Simulation summary

AsOCl (P212121)
functional: r2SCAN+rVV10
magnetic moment per atom: 0.00 μB/atom

MgAg2Sb (I4/mmm)
functional: r2SCAN
spin polarization of the current (negative for minority spin): 0.00 %
smallest principal plasma frequency: 4.98 eV
ħω_p (largest principal component): 7.06 eV
bulk resistivity times mean free path, ρ0λ: 16.1 10⁻¹⁶ Ω m²
ρλ figure of merit along the optimum axis: 11.6 10⁻¹⁶ Ω m²
(ρλ)_max (worst axis): 19.9 10⁻¹⁶ Ω m²

Cs2Ba3O (Pmmn)
functional: r2SCAN
width of the transparency window above the lowest plasmon: 1.02 eV
hyperbolic bandwidth: 0.00 eV
C* value in CIELAB colour space: 21
L*: 72
a*: 2
yellowness (b*): 21

V5MoN6 (P-62m), (21-30) surface
functional: r2SCAN
specific surface energy: 3.32 J/m^2

YSiF (P4/nmm)
functional: r2SCAN, from the optical spectrum
free-carrier plasma energy: 4.30 eV

post-perovskite CaPtO3, temperature: 300
functional: r2SCAN
c-axis lattice thermal conductivity at 300 K from the Boltzmann transport equation with r2SCAN: 21.91 W m-1 K-1

Nb6C5H (C2/m)
functional: r2SCAN
shear modulus: 165 GPa
Young's modulus: 409 GPa

(110) Nb19Ge5 surface (P2/m)
functional: r2SCAN
workfunction: 3.68 eV

Be5PoTe4 (I-4), temperature: 300
functional: r2SCAN+rVV10
r2SCAN-BTE phonon thermal conductivity at 300 K, maximised over all directions: 33.95 W m-1 K-1
Tr(κL)/3 of the isotopically pure material at 300 K (BTE, r2SCAN functional): 46.82 W m-1 K-1
four-phonon contribution to the total scattering rate of heat-carrying phonons at 300 K (BTE, r2SCAN): 7.8 %
thermal-conductivity-weighted median phonon mean free path at 300 K from r2SCAN BTE calculations: 167.4 nm
a-axis lattice thermal conductivity at 300 K (r2SCAN, phonon BTE): 33.62 W m-1 K-1
lattice thermal conductivity along the b axis at 300 K (BTE, r2SCAN): 33.62 W m-1 K-1

Ba3Lu2Mg2Zn3O11 (F-43m), temperature: 300
functional: r2SCAN
maximum over directions of the r2SCAN lattice thermal conductivity (LTC) at 300 K: 2.03 W m-1 K-1
Tr(κL)/3 of the isotopically pure material at 300 K (BTE, r2SCAN functional): 2.04 W m-1 K-1
four-phonon contribution to the total scattering rate of heat-carrying phonons at 300 K (BTE, r2SCAN): 6.3 %
thermal-conductivity-weighted median phonon mean free path at 300 K from r2SCAN BTE calculations: 54.3 nm
a-axis lattice thermal conductivity at 300 K (r2SCAN, phonon BTE): 2.03 W m-1 K-1
lattice thermal conductivity along the b axis at 300 K (BTE, r2SCAN): 2.03 W m-1 K-1

LiAg2SbO4 (P2/m)
functional: HSE06
calculated bandgap energy: 1.73 eV

BiScS3 (R3m)
functional: the RPA on the rivals' mixture (on r2SCAN's orbitals)
RPA energy with respect to decomposition products: 87 meV/atom